DFT results

[PBEsol] CdHf3N4 (space group Pm-3m): bulk modulus = 253 GPa
[MACE-MPA-0+D3(BJ) (machine-learned potential)] In2Ga4Te3SSe2 (space group Cm): bulk modulus = 21 GPa
[PET-OMat-S (machine-learned potential)] CaLuS2 (space group R-3m): bulk modulus = 76 GPa
[PET-OMat-S+D3(BJ) (machine-learned potential)] NaGeP (space group P3m1): bulk modulus = 41 GPa
[rigid-ion Morse (force field)] SrSi4O9 (space group P-6c2): bulk modulus = 120 GPa
[PET-OMAD-S (machine-learned potential)] PtSe2 (space group Fd-3m): bulk modulus = 35 GPa
[PBEsol] ZnLaPt2Al2 (space group P-3m1): bulk modulus = 113 GPa
[MACE-MPA-0 (machine-learned potential)] Fe3PbSn2 (space group P6/mmm) (remark: not the ground state): bulk modulus = 102 GPa
[PBEsol] V4GaSnC2 (space group P-6m2): bulk modulus = 181 GPa
[PBEsol] NiAl5 (space group C2/m): bulk modulus = 107 GPa
[PBEsol] CaAu3B (space group P-6m2): bulk modulus = 114 GPa
[HSE06] TiRhSn (space group P6_3/mmc): bulk modulus = 172 GPa